Computed values

spin-polarized r2SCAN+rVV10 on geometries relaxed without spin gives a shorted capacitor of polar (Pca21) ZrO2 (001) between Ti-ended TiN(111) electrodes (8 cation planes thick, rock-salt TiN strained to fit the film, abrupt single-domain model, polarization counted from cubic fluorite, with 1/2 N added for each outermost cation at its top interface) (remark: not checked against measurements) an energy difference between the polarities (polarized up minus down) of -0.23 J/m².